DFT results

* inward diffusion of F at the Al-terminated γ-TiAl(110) surface, indices of the four-atom cell, the most weakly bound atom of an adsorbed layer of 10.2 F atoms/nm² (7 per cell), with the others left on the surface, from its most stable site up to 2.15 Å deep to that 2.15 to 5 Å deep: rev-vdW-DF2 (remark: not checked against measurements; metastable, as a structure with another adatom moved lies lower; a whole plane shifted sideways, so it may depend on the slab's size; not the effective barrier, as the route passes a lower minimum that would trap the atom) energy of the saddle point relative to the starting site, without zero-point energy 0.51 eV
* HfSiO4 [I41/amd], vanadium (V, which isn't a vacancy) on Hf's site, net spin 1 μB at charge 0 and 2 μB at charge -1: HSE06 hybrid DFT (remark: such energies were too low in their lab check) vertical PL energy, conduction band electron captured by the defect at q = 0 3.39 eV, E_opt (vertical), electron photoionization to the conduction band from charge -1 5.84 eV, vertical emission energy for recombination of a valence band hole with the defect in charge state -1 1.40 eV, vertical excitation energy from the VBM to the defect level, initial charge state 0 3.85 eV
* beta-Si3N4 [P63/m, #176], Tc replacing Si, net spin 1 μB at charge 0 and 0 μB at charge -1: HSE06 hybrid DFT (remark: such barriers missed their lab check, and real ones can be far lower) classical barrier for electron capture at charge state 0 (configuration-coordinate diagram) 1.56 eV, Marcus barrier height for electron trapping at the defect with charge 0 1.49 eV, Eb (Marcus), hole capture, q = -1 2.21 eV
* V_C near the Al2O3/4H-SiC(0001) interface, 1.4 Å into the 4H-SiC from interface 1, the Si face, (0001), of 4H-SiC against Al2O3, at a site bonded to 4 Si: HSE06 hybrid DFT (remark: one site in one model; a metastable level; the defect moves or rebonds away from this site; this method missed its lab check) +1/0 trap level above the valence band edge of amorphous Al2O3 3.39 eV, (+1/0) charge transition level below the CBM of amorphous Al2O3 2.05 eV
* α-Al2O3, interstitial Rh, charge +1, spin 1, about S6 symmetry, nucleus: Al with 6 O at 1.83 to 2.06 Å, 2.84 Å from the atom with the most spin, mean of 6 alike: r2SCAN on HSE06 geometries (remark: the isotropic part lacks core polarization) a_iso(²⁷Al) -1.65 MHz, b(²⁷Al) = (A∥ − A_iso)/2 0.67 MHz
* 4H-SiC [P63mc, #186], interstitial Ru, 4H polytype, charge -1, spin 1/2, about C1 symmetry, nucleus: Si with 4 C at 1.86 to 2.00 Å and 1 Ru at 2.29 Å, 2.29 Å from the atom with the most spin: HSE06 hybrid DFT (remark: the isotropic part lacks core polarization) ²⁹Si isotropic hyperfine coupling constant 13.8 MHz, silicon-29 dipolar hyperfine coupling constant (A∥ − A_iso)/2 -0.56 MHz
* monoclinic HfO2 [P21/c, #14], La replacing Hf next to F replacing O, charge -2, on the O site with 3 Hf at 2.04 to 2.14 Å, atom: F with 3 Hf at 2.07 to 2.74 Å, 2 O at 2.29 to 2.44 Å and 1 La at 2.42 Å, part of the defect: r2SCAN meta-GGA ground-state Bader charge of F -0.82 e
* an extra Ni atom in amorphous TiO2, Fermi level at mid-gap: r2SCAN+rVV10 on r2SCAN geometries (remark: not checked against measurements; a learned potential made the glass) equilibrium charge state 2 e
* short-circuited CoSi2(001)/Hf0.5Zr0.5O2(001)/CoSi2(001) capacitor with a ferroelectric Pca2_1 film and Si-terminated electrodes, 8 cation planes thick, ordered alloy, fluorite-type CoSi2 strained to fit the film, abrupt single-domain model, polarization counted from cubic fluorite, with 1/2 F added for each outermost cation at its top interface, polarized toward the top interface, at the interface that the polarization points toward: r2SCAN+rVV10 (remark: not checked against measurements; the electrode is strained by up to 5.1%) interfacial O–Si contact density (O in the film, Si in the electrode) 7.6 per nm², minimum O(film)–Si(electrode) interatomic distance d_min 1.68 Å, average O–Si contact length (O in the film, Si in the electrode) 1.72 Å, interfacial Hf–Si contact density (Hf in the film, Si in the electrode) 11.4 per nm², minimum Hf(film)–Si(electrode) interatomic distance d_min 2.95 Å, average Hf–Si contact length (Hf in the film, Si in the electrode) 3.11 Å
* reaction Ti(N(CH3)2)4* → Ti(N(CH3)2)3* + N(CH3)2* on Si/Ti-terminated C54-TiSi2(131) (axes a < b < c): harmonic transition-state theory on RPBE//rev-vdW-DF2 (remark: no saddle, as the path falls straight to the products) lg(k_rev/s⁻¹) at 300 °C, site-normalised, unit coverages -8.6, base-10 logarithm of the reactive sticking coefficient at 300 °C -13.4
* the reaction CH3CH2I* → C2H5* + I* on Ru(0001) precovered with 1.9 (EtCp) per nm², 1.59 nm² cell: harmonic transition-state theory on optB88-vdW//rev-vdW-DF2 (remark: the same calculation in rev-vdW-DF2 missed its lab check on clean surfaces' barriers; any barrier to entering the layer is left out; further bonds break past the saddle) log10 of the probability of reaction per impinging gas molecule at 300 °C, provided the layer does not block it 0.0
* MgZnSe2 [P-4m2], Nb on Zn's site, an ordered alloy: DD-RSH-CAM most positive thermodynamically stable charge state 3 e, lowest stable defect charge state 0.00 e
* free sheet of graphene, one impact of a neutral 5 eV F atom, incident along the normal, aimed at a point 0.1 Å from the highest C atom, on a line that passes 0.10 Å from C at the top and 1.36 Å from C at the top, slab at 0 K, at the moment of the greatest force on the projectile: RPBE on r2SCAN geometries (remark: not checked against measurements; one trajectory, not a mean) potential energy referenced to the undisturbed surface and a distant projectile 3.59 eV
* Si substituting for Co at the coincidence interface of B20 CoSi(001) with TiN(001), substituting for Co 1.9 Å from the interface plane, one antisite atom per 0.77 nm², matched at 4:9 surface cells, rotated by 0°, TiN strained by -2.4% and -2.4%: r2SCAN meta-GGA (remark: not checked against measurements; an idealized interface, with no sites tried inside the TiN; r2SCAN probably overstates its magnetism; the host has moments that may be an artifact; the interface was relaxed in a higher electronic state) segregation energy E_seg (zero: solute substituting in bulk CoSi, negative: bound) -1.13 eV
* surface step Zr(CH3C(CH2)CH3)F3* → ZrF3* + CH3C(CH2)CH3* on ZrAl3(110) (D023 structure, Al-terminated): r2SCAN+rVV10//rev-vdW-DF2 (remark: this method puts whole depositions too far uphill) ΔE_rxn (species adsorbed separately) 0.73 eV
* TiAl3 [I4/mmm], Os migration by the vacancy mechanism, starting from Os on Al's site and a vacancy of Al, whose lowest pair has Os moved to Ti's site: RPBE on r2SCAN geometries (remark: not checked against measurements; the host rearranges differently round the pair and the lone vacancy) binding energy of the solute–vacancy pair (positive values mean binding) 0.54 eV
* gaseous Cr(CO)4(NMe3), name: tetracarbonyl(trimethylamine)chromium: r2SCAN-D4//ωB97X-D3(BJ) (remark: not checked against measurements) vertical first electron affinity 1.01 eV, EA_adiab 1.42 eV, vertical detachment energy of the anion 1.73 eV
* cubic Au [Fm-3m, #225], vacancy-mediated migration of Si, on Au's site, paired with a vacancy of Au: RPBE on r2SCAN geometries (remark: not checked against measurements; too small to resolve in some methods) migration energy for three-dimensional diffusion 0.06 eV
* H abstraction from cod, Cu(hfac)(cod)* → Cu(cyclo[CH2CH2CHCHCH2CHCHCH])(hfac)* + H*, on CH3-covered (3.8 nm⁻²) θ-CuAl2(001) terminated by Al, 1.83 nm² cell, cod: 1,5-cyclooctadiene, hfac: hexafluoroacetylacetonate: RPBE//rev-vdW-DF2 (remark: the surface itself rearranges; the search may have missed a lower arrangement of the layer; the clean surface's value is doubtful) ΔΔE_TS (covered − clean, each vs. gas phase) 1.20 eV
* CH3CH2CH3 adsorbate on Ir(100): rev-vdW-DF2 (remark: this method missed its lab check) surface binding energy of the adsorbate, Eb (negative if bound) -0.45 eV, formation energy referenced to gas-phase CH4 and H2 0.88 eV
* Ba/Ta-codoped ZrO2 in the antipolar Pbca phase, 3.12 cation% Ba and 6.25 cation% Ta, stress-free, one quasi-random Zr29Ta2BaO64 cell: DFT-LDA (remark: not checked against measurements) total energy difference with respect to the polar Pca2_1 polymorph -15.0 meV per formula unit
* monoclinic ZrO2 [P21/c, #14], Ta replacing Zr next to Cl replacing O, in its lowest form at each charge: DD-r2SCAN (remark: not checked against measurements) relaxation volume for q = +1, EF at the VBM -1.2 Å^3, ΔV_rel (q = +1, EF = EC) -0.8 Å^3
* hexagonal Nb1 Si2 [P6222, #180], interstitial O, under 1 bar of O2, if no compound forms: PBEsol on rescaled r2SCAN geometries (remark: not checked against measurements; beyond the dilute limit, so only a formal value) common logarithm of the equilibrium O-to-host atom ratio in solid solution at 100 °C -0.3
* gas-phase reaction HfCl4 + Si(NH2)(OSiH3)3 → Hf(NH2)Cl3 + SiCl(OSiH3)3, second reactant: a molecular model of an amino group on oxide; surface modeled: silicon oxynitride: ωB97X-D3(BJ) (remark: the pair has a much lower bound form, so the molecule may stay on the site instead) ΔS of reaction at 1 bar and 298 K 38.8 J/(mol K)